First-principles data

crystal; space group; case; theory; DOS within ~0.4 eV of E_F [states/eV per atom]
Al6MoTi; C2/m, #12; neutral V_{Al} center (next to 8 Al, 2 Mo and 2 Ti), 24 atoms/cell; r2SCAN meta-GGA; 0.376